Computed values

crystal	space group	case	functional	remark	result
(0001) surface of β-Si3N4 with NH2 and NH coverages of 6.0 and 6.0 nm⁻²	-	O atom (in a molecule with no bond to the surface; bonded to C; accepting an H bond from N) of intact adsorbed EtCOOH, coverage 0.67 × 10¹⁴ cm⁻²	r2SCAN ΔSCF on r2SCAN+rVV10 geometries	not checked against measurements	E_B(O 1s) minus E_B of O bonded to C in gaseous EtCOOH -2.38 eV; initial-state part of the O 1s shift (relative to O bonded to C in gaseous EtCOOH) -1.14 eV; final-state (screening) part of the O 1s shift (relative to O bonded to C in gaseous EtCOOH) -1.24 eV
Al2O3/GaN(0001)	-	O atom (bonded to 1 H at 0.98 Å and 2 Al at 1.85 to 1.89 Å; bonded to the added H; 5.1 Å into the amorphous Al2O3 from the interface at the N face (000-1) of GaN) at interstitial H (charge +1; 5.3 Å into the amorphous Al2O3 from the interface at the N face (000-1) of GaN) in a stack	r2SCAN ΔSCF on HSE06 geometries	atoms' shifts narrowly missed their lab check; one small model of the interface; the glass has partly ordered; includes a wider rearrangement of the stack	O 1s core-level shift with respect to the mean binding energy in the interior of a-Al2O3 without the defect 1.52 eV
α-cristobalite SiO2(101) with 2.4 OSiMe3 and 2.4 OH per nm²	-	O atom (in C5H5F3O2; bonded to C, and to Si of the surface; accepting an H bond from O) of reacted trifluoroacetylacetone (enol) (turned into C6H8F3O2 (with CH3 from the slab, on Si)), coverage 0.61 per nm²	HSE06 ΔSCF on r2SCAN+rVV10 geometries	not checked against measurements; one of several forms of this termination; other products may be lower	core-level O 1s binding-energy shift (relative to O bonded to C in gaseous Htfac) -1.00 eV
HfO2/SiO2 on strained Si0.75Ge0.25(001) with the in-plane lattice constant of Si	-	O atom (bonded to 2 Si at 1.58 to 1.74 Å with an angle of 141°; 2.7 Å from the defect's centre; 2.5 Å into the amorphous SiO2 from the Si0.75Ge0.25/SiO2 interface at the channel's upper face) at a Si dangling bond (backed by one Ge, one O and one Si) with added O (charge -1; 0.3 Å into the amorphous SiO2 from the Si0.75Ge0.25/SiO2 interface at the channel's upper face) in a stack	PBEsol ΔSCF on HSE06 geometries	atoms' shifts narrowly missed their lab check; one small model of the interface; the alloy is an ordered stand-in	E_B(O 1s, with defect) − E_B(O 1s, same atom without defect) -1.61 eV; initial-state term of ΔE_B(O 1s) relative to the same atom in the defect-free model -1.45 eV; final-state contribution to the O 1s core-level shift relative to the same atom without the defect -0.16 eV
hexagonal La2O3	P-3m1	Hf on La's site next to a vacancy of La, charge -2, on the O site with 4 La at 2.37 to 2.45 Å, atom: O with 1 Hf at 2.09 Å and 3 La at 2.48 to 2.72 Å, 2.1 Å from the defect	HSE06 ΔSCF on r2SCAN geometries	such values missed their lab check	ΔE_B(O 1s) relative to the same site in the perfect lattice 0.13 eV; O 1s binding energy minus its site-averaged value in the defect-free lattice -0.13 eV
amorphous 2:3:1 indium-gallium-zinc oxide	-	O atom (neighbours Ga at 1.84 Å (which has 4 O), Ga at 1.87 Å (4 O), In at 2.17 Å (5 O); 2.86 Å from the defect) at an O vacancy (charge +2; the missing O was bonded to 2 Ga and 1 Zn; nearest metals Zn at 2.2 Å, In at 2.5 Å, Ga at 2.7 Å, Ga at 3.0 Å and Zn at 3.2 Å)	LAK ΔSCF on r2SCAN geometries	not checked against measurements; a learned potential made the glass; without the cell's charged background, about 0.2 eV higher per unit of positive charge	O 1s BE shift vs. mean O BE of the defect-free film 1.38 eV
Pt(111)/m-HfO2(010)/Pt(111) MIM stack	-	O atom (bonded to 3 Hf at 1.99 to 2.16 Å; 2.7 Å from the defect's centre; 4.4 Å into the monoclinic HfO2(010) from the electrode's outer plane) at H on O's site (1.7 Å into the monoclinic HfO2(010) from the electrode's outer plane) in a stack	LAK ΔSCF on r2SCAN geometries	atoms' shifts narrowly missed their lab check; one small model of the interface; the shift's zero is unsure by a few tenths of an eV	ΔE_B(O 1s) with respect to the mean E_B 3 to 5.5 Å from the metal in monoclinic HfO2(010) without the defect 0.00 eV
a-HfO2 on monolayer WSe2	-	O atom (bonded to 2 Hf at 1.97 to 1.98 Å with an angle of 106°; 3.4 Å from the defect's centre; 1.9 Å into the amorphous HfO2 from the interface) at an O vacancy with added F (charge +1; 0.5 Å into the amorphous HfO2 from the interface) in a stack	HSE06 ΔSCF on HSE06+D3(BJ) geometries	atoms' shifts narrowly missed their lab check; one small model of the interface; includes a wider rearrangement of the stack; atoms move off their sites	E_B(O 1s, with defect) − E_B(O 1s, same atom without defect) -0.86 eV
amorphous In-Ga oxide (In:Ga = 2:1)	-	O atom (of a hydroxyl; neighbours In at 2.13 Å (which has 6 O), In at 2.16 Å (6 O); H at 0.985 Å; 0.98 Å from the defect) at interstitial H (charge +1; as a hydroxyl; nearest metals In at 2.5 Å, In at 2.6 Å, In at 2.7 Å, In at 2.7 Å and Ga at 3.2 Å)	HSE06 ΔSCF on r2SCAN geometries	a learned potential made the glass; without the cell's charged background, about 0.2 eV higher per unit of positive charge	O 1s BE shift vs. mean O BE of the defect-free film 1.07 eV
a-InGaZnO4	-	O atom (neighbours In at 2.08 Å (which has 5 O), In at 2.12 Å (4 O), In at 2.38 Å (4 O); H at 2.25 Å; 2.16 Å from the defect) at an O vacancy with one H 3.5 Å away (charge -1; as H on metal; the missing O was bonded to 3 In and 1 Ga; the metals nearest to the vacant site are In at 1.6 Å, In at 1.8 Å, In at 2.2 Å, Zn at 3.5 Å and Ga at 3.6 Å)	r2SCAN ΔSCF	not checked against measurements; a learned potential made the glass; metals trap two of the electrons, and in HSE06 such forms are almost never as stable as charge +1; without the cell's charged background, about 0.2 eV higher per unit of positive charge	O 1s BE shift vs. mean O BE of the defect-free film -1.23 eV
clean Mo(110) surface	-	O atom (bonded to S, and to 2 Mo of the surface; one of 2 alike) of intact adsorbed SO2, coverage 0.89 × 10¹⁴ cm⁻²	RPBE ΔSCF on r2SCAN+rVV10 geometries	not checked against measurements; at best metastable, as a reacted form is lower	O 1s BE shift (after adding the work function of the surface without adsorbates, reference: O attached to S in SO2 vapor) -4.30 eV
amorphous In2O3	-	O atom (neighbours In at 2.08 Å (which has 5 O), In at 2.12 Å (3 O), In at 2.15 Å (6 O); 2.79 Å from the defect) at an O vacancy (charge 0; the missing O was bonded to 3 In; nearest metals In at 1.8 Å, In at 2.0 Å, In at 2.6 Å, In at 3.5 Å and In at 3.8 Å)	LAK ΔSCF on r2SCAN geometries	not checked against measurements; a learned potential made the glass; the structure isn't a minimum in HSE06	O 1s BE shift vs. mean O BE of the defect-free film -0.31 eV